First-principles data

compound	case	method	remark	activation free energy at 80 °C (largest rise from the reactants or any earlier minimum) [kJ/mol]	decadic logarithm of the Eyring–Polanyi rate per bond in s⁻¹ at 80 °C with etchant at 1 mol dm⁻³
Si-H bond oxidation by HO2⁻ in water (Si cluster model Si(SiH3)3-H)	stepwise oxidative pathway, 1 M etchant, 2 added explicit waters	ωB97M-V/SMD//B3LYP-D4	this method missed its lab check; the change with temperature is unreliable; probably too high, as this functional overestimates saddles with a long O-O bond	108.1	-3.1